When HCl-adsorbed hydroxylated hexagonal La<sub>2</sub>O<sub>3</sub>(0001) (6.7 HCl nm⁻², rearranged OH termination) (1.20 nm² cell) is calculated with r2SCAN+rVV10 (remark: a rebuilt layer, which a real surface needn't reach; from a provisional projection), the mean Cl-La bond order ICOBI (added Cl bonded to 3 La) is 0.33.